Compound; Space group; Case; Method; Result
MgAl2SiN4; Pmn21; interstitial Na; the study of a defect (r²SCAN, against HSE06's band edges); "ΔE_f of the defect at midgap under optimal growth conditions for its formation 3.88 eV; Na_i formation energy (E_F at midgap, elemental Na reference) 3.88 eV"
CuAlZrSiN4; Pc; C(N) center; the study of a defect (r²SCAN, against HSE06's band edges); ΔE_f of the defect at midgap under optimal growth conditions for its formation 3.51 eV
CuBS2; Pna2_1; H(i) center; the study of a defect (r²SCAN+rVV10, against HSE06's band edges); "ΔE_f of the defect at midgap under optimal growth conditions for its formation 1.53 eV; formation energy of interstitial H⁺ with the Fermi level at the valence band maximum 1.07 eV"
irarsite (IrAsS); P213; P on S's site; the study of a defect (r²SCAN+rVV10, against HSE06's band edges); ΔE_f of the defect at midgap under optimal growth conditions for its formation 0.36 eV